Computed values

| Compound | Symmetry | Case | Theory | Remark | Result | observed |
|---|---|---|---|---|---|---|
| Ba3Ca3SeS5 | Cm | - | PBEsol | doubtful | electron effective mass 0.41 mₑ | - |
| Ba1 Mg1 | No. 227 | - | LDA | doubtful | mean Fermi speed 3.422 10⁵ m/s | - |
| ordered In0.75Al0.25P0.75As0.25 | No. 25 | fixed Ga3AlP3As cell | HSE06 | - | average distance from each atom to its closest neighbor 2.365 Å; average of the 4 shortest interatomic distances from the In site 2.423 Å | - |
| Cl1 O2 Rb1 | No. 63 | - | r²SCAN | without LO-TO splitting | maximum zone-center phonon frequency (no LO-TO splitting) 829 1/cm | - |
| B2AsSb | P-4m2 | - | r²SCAN | - | Debye characteristic temperature from elastic data 566.8 K | - |
| Li2BaCaP2 | P-3m1 | - | r2SCAN+SOC | - | calculated min. direct gap 1.365 eV | - |
| As1 O6 P1 Sn1 | No. 149 | fixed SnVAsO6 cell | r²SCAN | - | min. optical phonon freq. at Γ (imag. as negative) 92.66 1/cm | - |
| Al1 Na1 O6 Pb2 | No. 146 | - | PBEsol | - | bulk modulus B0 113 GPa | - |
| Ba2SSe | R-3m | -0.8% uniaxial strain along [0001] | PBEsol | - | energy difference ΔE with respect to the unstrained lattice 0.323 meV/atom; uniaxial stress (tension positive) -0.352 GPa | - |
| Br5 Cs2 K1 O1 Zr1 | No. 107 | - | RS-DDH | - | calculated VBM–CBM gap 5.6 eV | - |
| AlB2-type TiB2 | P6/mmm | - | PET-MAD-S 1.6 (machine-learned potential) | - | formation enthalpy -1.1 eV/atom | formation enthalpy = -71 kcal/mol (C32, hexagonal) |
| Al3 Cu4 Ti1 | No. 139 | - | PET-OMat-S (machine-learned potential) | without LO-TO splitting | maximum zone-center phonon frequency (no LO-TO splitting) 323 1/cm | - |